Calculated properties

formula  space group  functional  volumetric mass density [g cm⁻³]
triclinic H3IO2  P1, No. 1  PBE+D3  3.15